Computed values

Task: estimate the LDA result for a sheet of HfPtSe3Te (-0.8% biaxial strain in its plane) (remark: doubtful).
Answer: work function Φ 4.63 eV

Task: estimate the PBE result for a freestanding sheet of NbSnS₂Se₂ (keeping the VSnS₂Se₂ lattice) (remark: doubtful).
Answer: work function Φ 5.29 eV